Computed values

formula & system & theory & outward normal displacement of Si at t = 6.72 fs [Å] & outward normal displacement of Si at t = 14.07 fs [Å] & outward normal displacement of Si at t = 20.79 fs [Å] & outward normal displacement of Si at t = 29.3 fs [Å] & outward normal displacement of Si at t = 38.2 fs [Å] & outward normal displacement of Si at t = 49.73 fs [Å] \\
\hline
clean Si$_{0.5}$Ge$_{0.5}$(100) p(2x2) slab with tilted dimers & recoil ejection of Si from the surface, kick along the outward normal to the Si atom, which has 3 Si-Ge and 1 Si-Si bonds to the surface and lies 1.55 Å below the highest atom, 1.22 nm² cell at 0 K, one trajectory after a recoil of 9.686 eV & r2SCAN molecular dynamics & 0.54 & 1.07 & 1.50 & 2.01 & 2.50 & 3.07 \\